Al2GeSiO7 (space group Cm), (010)-oriented surface, d_slab = 3.9 Å
functional: WC
E_vac − E_CBM: 4.44 eV

BaCdSbF (space group P4/nmm), (100)-oriented surface, d_slab = 6.8 Å
functional: r2SCAN
E_vac − E_CBM: 2.64 eV

Sb2Se3 (antimony triselenide) (space group Pnma), freestanding sheet, number of layers: 2
functional: RPBE+D3
E_vac − E_CBM: 3.85 eV
lab value: Sb2Se3 (Pnma): electron affinity = 4.15 eV

HP3-silicon disulfide, (110)-oriented surface, d_slab = 9.5 Å
functional: TPSS
E_vac − E_CBM: 4.23 eV

BN (space group P-6m2), sheet, 1 layer
functional: HSE06
E_vac − E_CBM: 0.96 eV
lab value: BN (cubic, F-43m): electron affinity = -0.3 eV

Ge5Si (space group Imm2), (100)-oriented surface, 8.1 Å film with H-terminated surfaces
functional: PW91
E_vac − E_CBM: 3.58 eV

Ga2NP (space group R3m), (11-20)-oriented surface, d_slab = 7.0 Å
functional: optB88-vdW
E_vac − E_CBM: 4.55 eV

Sn2SiGe3 (space group Cm), (010)-oriented surface, 4.3 Å film with H-terminated surfaces
functional: PBE
E_vac − E_CBM: 3.29 eV

LaAlO3 (LAO) (space group I4/mcm), (100)-oriented surface, d_slab = 8.1 Å
functional: PBE
E_vac − E_CBM: 2.38 eV

BiSbI6 (space group P312), freestanding sheet, 1L nanosheet
functional: PBE0@PBE
E_vac − E_CBM: 3.38 eV

HfSSe, freestanding sheet
functional: PBEsol
E_vac − E_CBM: 5.06 eV

Zn3SeTe2 (space group Imm2), (100)-oriented surface, d_slab = 6.3 Å
functional: PBEsol
E_vac − E_CBM: 3.77 eV